compound	symmetry	case	method	result
Ra₂CaWO₆	Fm3̄m, no. 225	temperature: 900, bands: hse06, carriers: electrons, doping: 19	strained cells' stresses (r²SCAN+U)	AMSET input longitudinal modulus 213 GPa
NbSiO₄	I4₁/amd, no. 141	temperature: 300	Boltzmann equation in r²SCAN	mean relative spectral width of the phonon modes at 300 K from Boltzmann transport theory at the r²SCAN level 1.05 %; coherence fraction κC/(κP + κC) at 300 K from r2SCAN BTE calculations 2.05 %
As5Te4	P-3m1	(0001) surface	r²SCAN+rVV10	surface formation energy 0.34 J m⁻²
ScZrN₂	R3̄m, no. 166	-	DFT (PBEsol)	electrical resistivity at 300 K 11.4 μΩ-cm